First-principles data

r2SCAN+rVV10 run on hexagonal SnAl3KP4 in P63mc, temperature: 300 finished: lattice thermal conductivity along the c axis at 300 K (BTE, r2SCAN) = 1.90 W/(m K)
DFT (r2SCAN) run on hexagonal WTa3N4(21-30) slab in P-6m2 finished: surface energy per unit area = 2.48 J m-2
r2SCAN+U run on orthorhombic VMg2O3 in Immm, temperature: 300, grain: 20 finished: Γ_4ph/Γ_total of heat-carrying phonons at 300 K (r2SCAN+U, BTE) = 6.5 %, r2SCAN+U BTE phonon MFP at 50% thermal conductivity accumulation at 300 K = 54.7 nm
r2SCAN, from the Fermi surface run on cubic Ta3HfC4 in Pm-3m finished: average Drude plasma frequency = 7.35 eV